Cs2GeSnI6 (P4/m, #83)
functional: PET-OMat-S (machine-learned potential)
G_VRH: 7.12 GPa
VRH Young's modulus: 18.63 GPa
elastic tensor component C11: 21.18 GPa
elastic tensor component C12: 11.09 GPa
elastic tensor component C13: 12.56 GPa
elastic tensor component C33: 34.68 GPa

strontium titanate (SrTiO3) (P63/mmc, #194), uniaxial strain ∥ [1-100]: +1%
functional: r2SCAN
unit cell dimension a: 5.612 Å
unit-cell edge length c: 13.71 Å
ρ_calc: 4.922 g cm⁻³
mean nearest-neighbour (NN) spacing: 2.081 Å
distance from strontium to the closest atom in its first coordination shell: 2.644 Å
largest Sr–ligand distance in the first coordination shell: 2.870 Å
measured: unstrained SrTiO3 (isometric, Pm-3m): density = 5.13 g/cm³ (single crystal)

VScLiS4 (P2/m, #10)
functional: PBEsol
V-site bond length averaged over the 6 nearest neighbours: 2.384 Å

WTiO5 (Pmn21, #31), +1% biaxial strain parallel to (001)
functional: MACE-MPA-0 (machine-learned potential)
strain energy per atom: 2.286 meV atom⁻¹
mean biaxial stress (tension positive): 2.563 GPa

Pb4CuP3 (P-6m2, #187), under an applied pressure of 1 GPa
functional: revTPSS
density of states N(E) averaged over approximately EF ± 0.2 eV: 0.561 states/eV per atom

ZnAgMn6N2 (P4/mmm, #123), uniaxial strain ∥ [110]: +2%
functional: LDA
net magnetization: 0.9 μB per atom

Ti3HfSi2Ge2 (Pm, #6), uniaxial strain ∥ [100]: -1.2%
functional: PET-OMAD-S (machine-learned potential)
volume per atom: 16 Å³ per atom

SbNbS4 (I-4, #82)
functional: MACE-MPA-0 (machine-learned potential)
volume per atom: 31 Å³ per atom

CoNiGe4 (R-3m)
functional: LDA
density of states N(E) averaged over approximately EF ± 0.2 eV: 0.330 states/eV per atom

ZnSbS (Pnma, #62)
functional: PET-OMat-S (machine-learned potential)
lowest optical phonon frequency at Γ (imaginary shown as negative): -45.65 1/cm

WSiC2 (I-42d), +1% biaxial strain in the (001) plane
functional: r2SCAN
density of states N(E) averaged over approximately EF ± 0.2 eV: 0.639 states/eV per atom

VPb2O4 (P42/mbc, #135)
functional: r2SCAN
net magnetization: 0.1 μB per atom

SnSi5C6 (P3m1, #156), +2.25% biaxial strain parallel to (0001)
functional: PBE
volume per atom: 12 Å³ per atom

w-aluminum nitride, under uniaxial strain of +2% in the [0001] direction, other dimensions fixed
functional: PBEsol
lowest optical phonon frequency at Γ (imaginary shown as negative): 230.8 1/cm
ε∞ (isotropic average): 4.629
mean long-wavelength refractive index: 2.151
Δn (ne − no): 0.060
measured: unstrained AlN (P63mc): electronic permittivity = 4.6; unstrained AlN (wurtzite, P63mc): refractive index = 2.2 (300 K)

B2 CuSc
functional: SevenNet-0 (machine-learned potential)
G_VRH: 20.74 GPa
VRH Young's modulus: 58.05 GPa
elastic tensor component C11: 119.8 GPa
elastic tensor component C12: 84.36 GPa
elastic tensor component C44: 23.06 GPa
Poisson's ratio (Hill): 0.399

NbTi2CN2 (P3m1, #156)
functional: MACE-MPA-0 (machine-learned potential)
lowest optical phonon frequency at Γ (imaginary shown as negative): 120.9 1/cm